formula & symmetry & functional & remark & energy relative to the composition-weighted average of CuAlSe2 and AuAlSe2 in their I-42d forms [meV/atom] \\
\hline
CuAuAl2Se4 & I-4 & HSE & doubtful: the cell and its end members may not have kept one structure & 1.168 \\